HfO2/nitrided SiO2/Si(001), O atom (bonded to 2 Hf at 1.93 to 1.94 Å with an angle of 128°; 5.1 Å into the amorphous HfO2 from the SiO2/HfO2 interface nearest the channel's upper face) in a stack / HSE06 ΔSCF (remark: atoms' shifts narrowly missed their lab check; one small model of the interface; includes this model's interface dipole) / O 1s BE shift (vs. mean line inside the a-SiO2 on top of the channel) -1.88 eV
SiO2 on the {0001} faces of 4H-SiC, O atom (bonded to 1 H at 0.96 Å and 1 Si at 1.60 Å with an angle of 119°; 4.8 Å from the defect's centre; 3.5 Å into the amorphous SiO2 from the interface at the Si face (0001) of 4H-SiC) at an O vacancy (charge 0; 3.8 Å into the amorphous SiO2 from the interface at the C face (000-1) of 4H-SiC) in a stack / r²SCAN ΔSCF on HSE06 geometries (remark: atoms' shifts narrowly missed their lab check; one small model of the interface) / O 1s chemical shift from the average binding energy in the bulk-like region of the amorphous SiO2 in the absence of the defect -0.30 eV
Ga2O3 in the amorphous state, O atom (neighbours Ga at 1.81 Å (which has 4 O), Ga at 1.96 Å (5 O), Ga at 2.07 Å (4 O); 2.69 Å from the defect) at interstitial H (charge -1; as H on metal; nearest metals Ga at 1.5 Å, Ga at 2.9 Å, Ga at 2.9 Å, Ga at 3.0 Å and Ga at 3.3 Å) / HSE06 ΔSCF on r²SCAN geometries (remark: not checked against measurements; a learned potential made the glass; usually not the lowest form at this charge; without the cell's charged background, about 0.2 eV higher per unit of positive charge) / O 1s binding energy relative to the average for oxygen in the defect-free film -0.82 eV
a-InGaZnO4 (low density, 5.24 g/cc), O atom (neighbours Ga at 1.85 Å (which has 4 O), Zn at 1.98 Å (4 O), Zn at 2.00 Å (4 O), Zn at 2.29 Å (4 O); 2.15 Å from the defect) at an O vacancy (charge +2; the missing O was bonded to 1 Ga and 2 Zn; nearest metals Zn at 1.9 Å, Zn at 2.0 Å, Ga at 2.2 Å, Zn at 3.3 Å and Ga at 3.5 Å) / HSE06 ΔSCF on r²SCAN geometries (remark: not checked against measurements; a learned potential made the glass; without the cell's charged background, about 0.2 eV higher per unit of positive charge) / O 1s binding energy relative to the average for oxygen in the defect-free film 0.82 eV